Calculations on β-Sn3N4 [P63/m] with PET-OMat-S (machine-learned potential) (remark: without LO-TO splitting) yield a highest optical phonon frequency at Γ of 735 cm-1. With PBE+D3(BJ), we obtain for MoWS3Te [No. 156] (+3% biaxial strain in the (0001) plane) an atomic volume of 20 Å^3/atom. Calculations on WMoTi2CN [No. 44] (+1.5% biaxial strain in the (001) plane) with optB88-vdW yield an atomic volume of 13 Å^3/atom. Calculations on NiCo4Fe5 [No. 65] (+2.4% biaxial strain in the (001) plane, other dimensions held) with GGA-PBEsol yield a DOS near EF (about ±0.2 eV) of 1.002 states/eV per atom, a spin polarisation in the vicinity of the Fermi level of -70.61 %, a largest on-site spin moment of 2.755 μB and a mean in-plane normal stress in the tension-positive convention of 9.575 GPa. With GGA-PBE, we obtain for Al9Ni2Ba [No. 191] a largest on-site spin moment of 0.000 μB. With LDA, we obtain for beta-gallium(III) nitride (+1.5% uniaxial strain along [111]) a ΔE vs. the undeformed cell of 2.946 meV atom⁻¹ and a stress along the uniaxial loading direction (positive for tension) of 5.584 GPa. Calculations on Ag3CuAl8 [C222] (-1.6% biaxial strain in the (001) plane) with r²SCAN yield an atomic volume of 16 Å^3/atom. Calculations on Al9Pt2 [No. 14] with GGA-PBEsol yield an a-axis lattice constant of 6.383 Å, a cell parameter along the b axis of 6.363 Å, a c of 8.892 Å, a density of 5.863 g/cm³, an average nearest-neighbor distance of 2.553 Å and a cell angle beta (conventional cell) of 96.85 degrees. With GGA-PBEsol, we obtain for titanium orthosilicate [No. 164] a calculated band gap of 3.3 eV. With r²SCAN, we obtain for Si2GeO6 [C222] (+1% biaxial strain in the (010) plane) (remark: doubtful) a harmonic average of the effective mass of holes over crystal directions of 2.825 m_e. With GFN1-xTB (tight binding), we obtain for NiCo3Si4 [No. 146] (-1.5% biaxial strain in the (0001) plane) an atomic volume of 12 Å^3/atom. With HSE06@PBE, we obtain for CsInHf2O6 [P4/mmm] (at 3 GPa) a calculated minimum direct energy gap of 1.749 eV. With GGA-PBE, we obtain for Pb2SnNbO6 [P4/mmm] (remark: doubtful: it includes the strain energy of another functional's geometry) a formation energy from the elements of -1.5 eV/atom. With LDA, we obtain for Sn3SSe2 [Immm] (remark: doubtful: it includes the strain energy of another functional's geometry) a formation energy from the elements of -0.4 eV/atom. With GGA-PBEsol, we obtain for SnZrO4 [No. 5] (+1% biaxial strain in the (001) plane) a conduction-band effective mass of 0.78 m_e. Calculations on Bi3Ga2In [No. 156] with PET-MAD-S 1.6 (machine-learned potential) yield a Voigt–Reuss–Hill shear modulus of 21.89 GPa, a Young's modulus (Voigt–Reuss–Hill average) of 55.28 GPa, a C11 of 72.12 GPa, a C12 of 24.09 GPa, a C13 of 19.87 GPa and a C33 of 77.92 GPa. Calculations on B2 MoW (-4.5% uniaxial strain along [111]) with GGA-PBEsol yield an atomic volume of 15 Å^3/atom. With MACE-MPA-0 (machine-learned potential), we obtain for NiRu3Si8 [No. 47] (remark: doubtful: it relaxed to a cell whose proportions differ from the given one's by over 8%) a formation energy from the elements of -0.4 eV/atom. With GGA-PBEsol, we obtain for Li2TaNbO6 [R3] (-0.8% uniaxial strain along [0001]) a harmonic average of the effective mass of holes over crystal directions of 1.911 m_e. Calculations on Mn2AsP2 [P63/mmc] (+1.5% biaxial strain in the (11-20) plane) with rev-vdW-DF2 yield a calculated band gap of 0.0 eV. With r²SCAN, we obtain for LaScB2Se6 [R-3] a formation energy from the elements of -1.1 eV/atom. With GGA-PBE, we obtain for lutetium scandate [No. 160] a formation energy from the elements of -3.5 eV/atom. Calculations on SnHf2S6 [No. 164] with PBE+D3(BJ) yield a formation energy from the elements of -1.3 eV/atom. Calculations on Ge2As2Te5 [P-3m1] (-3% biaxial strain in the (0001) plane) with rev-vdW-DF2 (remark: doubtful: the gap is so narrow that the bands may be crossed or inverted) yield a calculated minimum direct energy gap of 0.476 eV.